Computed values

r2SCAN run on interstitial H near the interface of SiO2 on the polar faces of 4H-SiC, 1.6 Å into the amorphous SiO2 from interface 1, the Si face, (0001), of 4H-SiC against SiO2, bonded to 1 O at charge +1, bonded to 1 Si at charge -1 (remark: one site in one model; a metastable level in HSE06; the H stays a proton, with its electrons on the stack's own atoms; its depth differs with its charge; the same calculation in HSE06 missed its lab check) finished: ε(0/-1) − E_VBM, 4H-SiC = 1.29 eV